compound	space group	method	result
Ag2ZrTeO6	R-3	r²SCAN	band-gap shift per unit pressure 23.8 meV/GPa; theoretical volumetric deformation potential of the energy gap -4.24 eV; theoretical logarithmic volume derivative of the minimum direct bandgap -4.31 eV; incompressibility K 178 GPa
MnCaO2	P4/mmm, No. 123	r²SCAN+U	electron DOS effective mass 0.34 m0; effective density of states in the conduction band at 300 K 4.9e+18 cm⁻³; ΔE to next CB (same spin) 0.93 eV; valence-band hole effective mass 3.3 m0; density-of-states mass md* for holes 6.9 m0; hole effective density of states (Nv) at 300 K 4.5e+20 cm⁻³
Ba3SbAs	P21/c	r²SCAN+rVV10	mean Ba Bader volume 32.4 Å³; mean Sb Bader volume 59.0 Å³; mean As Bader volume 47.6 Å³
Ru4VHf3	P4/mmm, No. 123	r²SCAN	maximum integrated spin magnetization within an atomic sphere 1.08 μ_B
GdCo2B2C	I4/mmm	r²SCAN	absorptive part of the interband relative permittivity at 0.5 eV 30; absorptive part of the interband relative permittivity at 0.75 eV 37; absorptive part of the interband relative permittivity at 1 eV 32; absorptive part of the interband relative permittivity at 1.25 eV 32; absorptive part of the interband relative permittivity at 1.5 eV 29; absorptive part of the interband relative permittivity at 2 eV 25
Mg3CdS4	P-43m	r²SCAN + SOC	r²SCAN energy gap with spin-orbit interaction 3.26 eV
Y12Ni6Pd	Im-3	r²SCAN	shortest Ni–Ni distance 2.36 angstrom; shortest Y–Ni bond length 2.66 angstrom; shortest Y–Pd bond length 3.41 angstrom
RhAuS2	R-3m, No. 166	r²SCAN	electron effective mass m* 0.37 m0